Simulation summary

BaSrZr2O6 (Amm2), (100)-plane biaxial strain: +2%
functional: HSE06@PBE
computed energy band gap: 5.20 eV

Zr3VGa2C2 (P-3m1)
functional: PET-OMat-S (machine-learned potential)
volume: 15.8 Å³ per atom

C7H6N4S (P-1)
functional: r2SCAN+rVV10
formation energy from the elements: 0.09 eV/atom

Li12As2BiP (Imm2), [010] axis strained uniaxially by -2.4%
functional: PBEsol+D3(BJ)
conduction-band effective mass: 0.27 m_0